When γ-germanium(IV) nitride is calculated with DFT-LDA, the theoretical widest band gap in the vicinity of the Fermi level is 2.147 eV and the theoretical HOMO-LUMO gap is 2.147 eV.